DFT results

compound; system; theory; remark; 0 K thermochemical threshold energy [eV]
gas-phase dissociative ionization e⁻ + Co(CO)2(NO)(CNMe) → Co(CO)2(NO) + CNMe⁺ + 2 e⁻; CNMe: methyl isocyanide; ωB97M-V//ωB97X-D3(BJ); "not checked against measurements; spin-contaminated"; 12.83
the gas-phase dissociative ionization e⁻ + Sn(allyl)Me3 → SnMe3⁺ + allyl + 2 e⁻; -; B2GP-PLYP-D3(BJ)//ωB97X-D3(BJ); not checked against measurements; 8.66
gas-phase dissociative ionization e⁻ + Ir(acac)(cod) → Ir(cod)⁺ + acac + 2 e⁻; acac: acetylacetonato, cod: 1,5-cyclooctadiene; PBE0-D3(BJ)//ωB97X-D3(BJ); not checked against measurements; 10.84
the gas-phase dissociative electron attachment e⁻ + InMe(dmae) → In(dmae) + CH3⁻; dmae: 2-dimethylaminoethoxo; B2GP-PLYP-D3(BJ)//ωB97X-D3(BJ); not checked against measurements; 0.71
gas-phase electron-impact dissociative ionization NbO2 + e⁻ → O⁺ + NbO + 2e⁻; -; B2GP-PLYP-D3(BJ)//ωB97X-D3(BJ); not checked against measurements; 20.39
gas-phase ion-pair formation e⁻ + Si(CH2tBu)Cl3 → SiCl3⁻ + CH2tBu⁺ (rearranged) + e⁻; -; ωB97M-V//ωB97X-D3(BJ); not checked against measurements; 7.28
gas-phase dissociative ionization e⁻ + Mo(NtBu)2(NH2) → Mo(NtBu)2 + NH2⁺ + 2 e⁻; -; r2SCAN-D4//ωB97X-D3(BJ); "not checked against measurements; a ground state's spin is unsure"; 15.03
the gas-phase dissociative electron attachment e⁻ + Si(CF3)Cl → Si(CF3) + Cl⁻; -; CCSD(T)//ωB97X-D3(BJ); not checked against measurements; 0.92